Calculated properties

1. NiO (R-3m): DFT (PBEsol) magnetic moment 0.00 μB per atom
2. TlCoCl3 (P63/mmc), -2.4% biaxial strain in the (10-10) plane, other dimensions held: TM magnetic moment 0.51 μB per atom
3. HfV3S3Se5 (P3m1, No. 156): r2SCAN+SOC magnetic moment 0.26 μB per atom
4. MnCo2Zn4 (R-3m, No. 166): WC magnetic moment 0.62 μB per atom